{"formula": "(101) surface of α-cristobalite SiO2 with a single-silanol density of 4.9 nm⁻²", "case": "C atom (in C10H18HfNO; bonded to 3 H and C; one of 2 alike) of the adsorbed product of the step O-Hf(C5H5)(NMe2)2* + iPrOH → O-Hf(C5H5)(NMe2)(OiPr)* + HNMe2 (earlier: HfCp(NMe2)3 binds at O-H and loses NMe2 as HNMe2), coverage 0.61 per nm²", "xc": "PBEsol ΔSCF on r2SCAN+rVV10 geometries", "remark": "its lab check passed, but had no case like this; the product may have lower forms", "core-level C 1s binding energy (from the vacuum level of the adsorbate-free surface, calibrated to one measured line) [eV]": 290.01}
{"formula": "bare monoclinic HfO2(-111)", "case": "C atom (in C4F5; bonded to 2 C and F) of reacted hexafluorobutadiene (split into C4F5 (on Hf and O) and F (on Hf)), coverage 0.76 per nm²", "xc": "PBEsol ΔSCF on r2SCAN+rVV10 geometries", "remark": "its lab check passed, but had no case like this; other products may be lower; less sure, as electrons probably drifted into a level that the hole pulls down", "core-level C 1s binding energy (from the vacuum level of the adsorbate-free surface, calibrated to one measured line) [eV]": 293.23}
{"formula": "uncovered (0001) face of ruthenium", "case": "C atom (bonded to 2 H and 2 C) of intact adsorbed Si(nPr)Cl3, coverage 0.99 per nm²", "xc": "PBEsol ΔSCF on r2SCAN+rVV10 geometries", "remark": "its lab check passed, but had no case like this; at best metastable, as a reacted form is lower", "core-level C 1s binding energy (from the Fermi level, calibrated to one measured line) [eV]": 284.90}
{"formula": "uncovered (110) face of molybdenum", "case": "C atom (in C2H6In; bonded to 3 H and In, and to Mo of the surface) of the adsorbed product of the step InMe3 → InMe2* + Me*, coverage 0.89 per nm²", "xc": "r2SCAN ΔSCF on r2SCAN+rVV10 geometries", "remark": "its lab check passed, but had no case like this; the product may have lower forms", "core-level C 1s binding energy (from the Fermi level, calibrated to one measured line) [eV]": 283.28}